Simulation summary

Compound, Space group, Functional, Average hole effective mass (HSE06) [m0]
MgBe3Te4, I-42m, "HSE06 with spin-orbit coupling where it matters, averaged at 300 K, over all directions", 0.54